Crystal & Space group & System & Functional & Calculated E$_{gap}$ [eV] \\
\hline
Au7In6Sb2 & P-3m1 & (10-10) surface, 7.9 Å film & HISS & 0.00 \\
Ba$_4$Si$_2$Te$_7$S & Pm & - & HSE06 hybrid DFT & 2.21 \\
AuAsTe(100) slab & C2/m & 11.5 Å film & vdW-DF3-opt1 & 0.00 \\
Al$_{16}$Ir$_2$TiHf$_3$ & I4mm & - & DFT (PBEsol) & 0.00 \\
Bi$_2$Ni$_2$HfMg(110) slab & I-42d & 4.4 Å film & HSE06 hybrid DFT & 0.50 \\
CdRb$_2$Cl$_2$Br$_2$ & I4/mmm & - & r2SCAN+D4 & 3.47 \\
Zn$_2$CdMgSi$_2$O$_8$ & Pm & - & HSEsol & 3.98 \\
RbK2Bi & P-6m2 & (11-20) surface, 15.4 Å film & GAM & 0.00 \\
Pd$_2$Ca$_6$Ge(10-10) slab & P-62m & 20.1 Å film & r2SCAN meta-GGA & 0.00 \\
ZrHf$_2$S$_4$Te$_2$ & C2/m & freestanding sheet, 2 layers & HSE06+D3 & 0.54 \\
Tl3AsSeS2 & Cm & - & HSE06@PBE & 1.50 \\
Ru$_6$WTi$_5$(001) slab & Immm & 6.5 Å film & HSE06 hybrid DFT & 0.00 \\
NiCo$_3$Ru$_2$(11-20) slab & P3m1 & 5.2 Å film & HSE06 hybrid DFT & 0.00 \\
PdRhFe(100) slab & P4/nmm & 6.7 Å film & TM & 0.00 \\
RbBrF$_6$ & R-3m & - & r2SCAN meta-GGA & 4.18 \\
TlLu$_2$F$_7$ & Cmmm & - & DFT (PBEsol) & 5.26 \\
AlIn$_2$As$_2$Sb(100) slab & I-4m2 & 6.5 Å film & HISS+SOC & 0.69 \\
GaZnNb(100) slab & P4/nmm & 7.3 Å film & HSE06 hybrid DFT & 0.00 \\
YbPdBi & F-43m & (110) surface, 11.7 Å film & r2SCAN+SOC & 0.00 \\
Nb2CoNi3 & P63/mmc & (10-10) surface, 12.3 Å film & HSE06 hybrid DFT & 0.00 \\
Ba2AuP & Fm-3m & (110) surface, 8.3 Å film & MS1 & 0.50 \\
SnHfSc & - & (100)-oriented slab, about 8 Å thick ({110} on the underlying tetragonal axes), with Zr for the outermost Sc & HSE06 hybrid DFT & 0.00 \\
Sr2Ca4La & P3m1 & (11-20) surface, 3.9 Å film & HSE06 hybrid DFT & 0.00 \\
IrRhNi2Al4 & R-3m & (11-20) surface, 10.4 Å film & DFT-LDA & 0.00 \\
SnIn$_2$Br$_2$I$_2$(110) slab & C2/m & 12.4 Å film & HSEsol & 2.33 \\
antifluorite K$_2$O & - & - & DFT (PBEsol) & 1.87 \\
Ag8Cu & R-3 & - & DFT (PBEsol) & 0.00 \\
PtMn$_3$S$_8$ & R-3m & freestanding sheet, 2 layers & HISS & 0.69 \\
Rb$_{2}$KOCl & Cmcm, No. 63 & (110) slab, 3.9-Å-thick slab & HSE12s & 1.78 \\
SnPb$_4$S$_4$Se(010) slab & Cm & 6.3 Å film & HSE06 hybrid DFT & 0.83 \\
Mg3Y2LuIr2Au & Amm2 & - & r2SCAN-L & 0.00 \\
Sn$_4$Au & I4$_1$/a & - & BEEF-vdW & 0.00 \\